Calculations on Ti<sub>3</sub>WC<sub>4</sub> (R-3m) with G0W0 from r²SCAN yield a τ<sub>e</sub> at 2 eV (G₀W₀) of 9.7 fs, a G0W0 electron inelastic mean free path at 2 eV of 2.89 nm, a G0W0 electron inelastic mean free path at 5 eV of 1.2 nm, a quasihole lifetime at 2 eV from one-shot GW of 16.3 fs and a hole IMFP at 2 eV (G0W0) of 8.6 nm.
With r²SCANh, we obtain for Sr<sub>2</sub>Bi<sub>2</sub>O<sub>5</sub> (P2<sub>1</sub>/m) a computed band-gap energy of 3.29 eV.
Calculations on Mn<sub>3</sub>As (Cmcm) with r2SCAN yield a cell volume per atom of 14.9 A^3/atom.
Calculations on ordered Mg<sub>0.75</sub>Cd<sub>0.25</sub>S (Pmn2<sub>1</sub>) with r2SCAN yield a density ρ of 2.79 g/cc, an energy relative to competing phases of 17 meV atom⁻¹ and a cohesive energy (E<sub>coh</sub>) of 3.70 eV per atom.
With HSE06, we obtain for MgZn2Te3 (Cc) a computed band-gap energy of 2.52 eV.
Calculations on Rb4In2S5 (P-1) with r²SCAN+rVV10 yield a bulk modulus K of 22 GPa.
With HSE06, on the structure from r²SCAN+U, of the electrons alone, at long wavelengths, we obtain for BaCo<sub>2</sub>(PO<sub>4</sub>)<sub>2</sub>·H<sub>2</sub>O (C2) a birefringence of 0.023 and a refractive index (RI) of 1.688.
Calculations on Sc<sub>2</sub>SbS (R-3m) (spin-orbit: if heavy) with Ziman's formula (on r²SCAN's electron-phonon coupling, with PBEsol's spin-orbit correction) yield a temperature coefficient of the phonon-limited resistivity at 300 K of 0.371 % per K.
Calculations on Ag<sub>3</sub>Pb (I4/mmm) with r2SCAN yield a cell volume per atom of 20.0 A^3/atom.
With Boltzmann equation in r²SCAN, we obtain for barium zincate (BaZnO<sub>2</sub>) (P3<sub>1</sub>21) a Wigner coherence term as a fraction of the total lattice thermal conductivity at 300 K (r2SCAN, Boltzmann transport) of 9.33 %, a max/min LTC anisotropy at 300 K (DFT-r2SCAN + BTE) of 1.15, a worst-direction phonon thermal conductivity k<sub>ph</sub> at 300 K (Boltzmann transport, r2SCAN) of 2.75 W/(m·K), a r2SCAN Boltzmann-equation mean phonon linewidth relative to frequency at 300 K of 3.16 %, an average κ<sub>L</sub> at 300 K (BTE, r2SCAN) of 2.89 W/(m·K) and an average lattice thermal conductivity at 300 K for a grain size of 20 nm (r2SCAN) of 1.26 W/(m·K).
Calculations on SrCl<sub>4</sub> (P-1) with r2SCAN yield a density ρ of 2.58 g/cc, an energy relative to competing phases of 57 meV atom⁻¹ and a cohesive energy (E<sub>coh</sub>) of 3.09 eV per atom.
Calculations on La5RhGa2 (Pbam) with r2SCAN yield a r2SCAN Fermi-surface spread of the superconducting gap Δ<sub>k</sub>, including any spin-orbit correction of 30 %, a clean-limit London penetration depth (r2SCAN, with any spin-orbit correction) of 162 nm, a coherence length ξ of the defect-free superconductor from r2SCAN, with any correction for spin-orbit interaction of 19 nm, a λ⟨ω²⟩ of 69.7 meV² and an α²F-weighted log-average phonon energy from r2SCAN, including any correction for SOC of 4.7 meV.